ReMoPBi3 (space group Cm, #8) by MACE-MPA-0 (machine-learned potential) => energy of formation 0.33 eV/atom
Nb6FeSb2 (space group P-62m) by LDA (remark: doubtful: it includes the strain energy of another functional's geometry) => energy of formation -0.17 eV/atom
ordered PbSe0.5Te0.5 (space group Pmn21, #31) by LDA => energy of formation -0.42 eV/atom
MgSc2HfN4 (space group P2/m, #10) by LDA (remark: doubtful: it includes the strain energy of another functional's geometry) => energy of formation -2.02 eV/atom
C10H8N2Se2 (space group P21/c, #14) by MS0 (remark: doubtful: it includes the strain energy of another functional's geometry) => energy of formation 0.00 eV/atom
MoNi3 (space group P63/mmc, #194) by optB88-vdW => energy of formation -0.05 eV/atom
CsInSe2 (space group C2/c) by SOGGA => energy of formation -0.86 eV/atom
InCuS (space group Pnma) by r2SCAN (remark: doubtful: it includes the strain energy of another functional's geometry) => energy of formation -0.28 eV/atom